crystal & symmetry & case & method & remark & result \\
\hline
Al₂NP & P-4m2, no. 115 & -0.8% uniaxial strain along [100] & DFT-r2SCAN & - & strain energy per atom 0.520 meV/atom; uniaxial stress (tension positive) -1.377 GPa \\
AgCu2 & P63/mmc & - & HSEsol & - & softest optical mode frequency at q = 0 (negative if unstable) 47.95 cm⁻¹ \\
Mo₂VSiC₄ & P3m1, no. 156 & - & DFT-HSE06 & - & calculated VBM–CBM gap 0.00 eV \\
Ag₈Mo & I4/mmm, no. 139 & - & DFT-r2SCAN & without LO-TO splitting & highest optical phonon frequency at Γ 163 cm⁻¹ \\
Ca₂BaSb₂ & P-3m1, no. 164 & - & DFT-PBEsol & - & softest optical mode frequency at q = 0 (negative if unstable) 71.60 cm⁻¹; average ε∞ 8.196; n_avg (long-wavelength limit, mean over directions) 2.863 \\
Ba3PdAs4 & Immm & - & PET-OMAD-S (machine-learned potential) & - & bulk modulus B 48 GPa \\
TiAs₂O₆Cl₂ & P-3, no. 147 & - & HSE06+D3 & - & highest Gamma-point phonon wavenumber of the calculated cell 986.7 cm⁻¹ \\
InCu₃C & Pm-3m, no. 221 & - & DFT-HSE06 & - & formation energy 0.43 eV atom⁻¹ \\
Ga2Al2P3As & P3m1 & - & PET-OMAD-S (machine-learned potential) & - & average volume per atom 20.9 Å^3/atom \\
RuMoSi & I4mm, no. 107 & - & r2SCAN+D3(BJ)-ATM & - & formation energy -0.41 eV atom⁻¹ \\
Ga₅InN₆ & P3m1, no. 156 & - & revPBE0 & - & average volume per atom 12.2 Å^3/atom \\
NaKAsH & P3m1, no. 156 & on the lattice of KNaPH & DFT-PBEsol & without LO-TO splitting & highest optical phonon frequency at Γ 1857 cm⁻¹ \\